DFT results

Within DFT-PBEsol, IrCo3 (P-6m2) (remark: not the ground state) is found to have a ⟨vF⟩ of 2.638 10⁵ m/s, a spin polarization near EF of -3.47 % and a largest local spin magnetic moment μ_spin of 1.656 Bohr magnetons.
Within DFT-HSE06, Ru2CuAl (P4/mmm) (remark: doubtful) is found to have a ⟨vF⟩ of 6.540 10⁵ m/s.
Within DFT-PBEsol, PtVGeSi (P4mm, tetragonal) (remark: doubtful) is found to have a ⟨vF⟩ of 3.295 10⁵ m/s.
Within rMS-RPBEl, Ir3Au (I4/mmm, tetragonal) (remark: doubtful) is found to have a ⟨vF⟩ of 3.991 10⁵ m/s.
Within DFT-PBEsol, SrZrPI (R3m, rhombohedral) is found to have a ⟨vF⟩ of 1.967 10⁵ m/s.
AgInS2 (P3m1) was studied in DFT-PBEsol (remark: doubtful), where its ⟨vF⟩ equals 2.655 10⁵ m/s.
MgNbPt2 (P4/mmm, tetragonal) was studied in DFT (LDA) (remark: doubtful), where its ⟨vF⟩ equals 5.728 10⁵ m/s.
Within AM05, MoPt3 (Pm-3m, cubic) (biaxial ε∥ = +1.5%, (001) plane) (remark: doubtful) is found to have a ⟨vF⟩ of 2.891 10⁵ m/s.
L10 AuCu (P4/mmm) (+0.8% uniaxial strain along [110]) was studied in rev-vdW-DF2 (remark: doubtful), where its ⟨vF⟩ equals 9.170 10⁵ m/s.
Within HSEsol, CoNiAs (F-43m, cubic) is found to have a ⟨vF⟩ of 4.844 10⁵ m/s.
Within MS2, NiAs-type ScTe (P6_3/mmc, hexagonal) (-2.4% [11-20] uniaxial strain, lateral dimensions fixed) (remark: doubtful) is found to have a ⟨vF⟩ of 3.396 10⁵ m/s.
Sc2ZrPd (P4/mmm, tetragonal) (biaxial ε∥ = +0.5%, (001) plane) was studied in DFT-PBEsol, where its ⟨vF⟩ equals 3.050 10⁵ m/s, its strain energy per atom equals 0.475 meV per atom and its mean in-plane normal stress in the tension-positive convention equals 0.668 GPa.
L12 Ni3Sn (Pm-3m, cubic) (biaxial ε∥ = -1%, (001) plane) was studied in DFT-PBEsol, where its ⟨vF⟩ equals 1.540 10⁵ m/s, its strain energy per atom equals 2.203 meV per atom and its mean in-plane normal stress in the tension-positive convention equals -2.830 GPa.
Within DFT-r2SCAN, RuPtRhAl (F-43m, cubic) is found to have a ⟨vF⟩ of 2.134 10⁵ m/s.
Within r2SCAN+D3(BJ), IrSe2 (R-3m, rhombohedral) is found to have a ⟨vF⟩ of 3.094 10⁵ m/s.
Within optPBE-vdW, Ag2Se (P-3m1, trigonal) (remark: doubtful) is found to have a ⟨vF⟩ of 3.827 10⁵ m/s.
AuPTe (Cm) (-2.4% uniaxial strain along [010]) was studied in MGGAC (remark: doubtful), where its ⟨vF⟩ equals 6.896 10⁵ m/s.
Within vdW-DF2, CrS (P6_3/mmc, hexagonal) (remark: not the ground state; doubtful) is found to have a ⟨vF⟩ of 3.241 10⁵ m/s.
Within DFT-PBEsol, PuNi3 (Pm-3m, cubic) is found to have a ⟨vF⟩ of 0.931 10⁵ m/s, a polycrystalline shear modulus in the Voigt-Reuss-Hill approximation of 46.65 GPa, a VRH-averaged elastic modulus E of 127.7 GPa, a C11 of 223.5 GPa, a C12 of 131.9 GPa and a C44 of 47.22 GPa.
LaHg2Tl (Fm-3m, cubic) was studied in BLYP, where its ⟨vF⟩ equals 5.041 10⁵ m/s.
In2Se (P-3m1, trigonal) was studied in DFT-r2SCAN (remark: doubtful), where its ⟨vF⟩ equals 7.693 10⁵ m/s.
Within TPSS, TiMoRu2 (P4/mmm) (+1.6% biaxial strain in the (100) plane) is found to have a ⟨vF⟩ of 4.285 10⁵ m/s.
B2 YSb was studied in DFT-r2SCAN (remark: doubtful), where its ⟨vF⟩ equals 3.542 10⁵ m/s.
Within rSCAN, TiTaNbCo (F-43m, cubic) (remark: doubtful) is found to have a ⟨vF⟩ of 2.578 10⁵ m/s.